amorphous 39.9In2O3·60.1ZnO | r2SCAN meta-GGA (remark: a learned potential made the glass) | static dielectric constant: 14.5
amorphous 74.2GeO2-22.7TiO2-3.1Nb2O5 (mol%) | r2SCAN meta-GGA (remark: a learned potential made the glass) | static dielectric constant: 8.68
amorphous Hf78Al17Sr5 oxynitride with 29% N | r2SCAN meta-GGA (remark: a learned potential made the glass) | static dielectric constant: 20.9
amorphous 89GeO2·11TiO2 | r2SCAN meta-GGA (remark: a learned potential made the glass) | static dielectric constant: 6.33